RPBE gives indium monosulfide (InS) (F$\bar{4}$3m, cubic) (remark: doubtful: it includes the strain energy of another functional's geometry) an energy per atom referenced to the Pnnm structure of 215.3 meV per atom.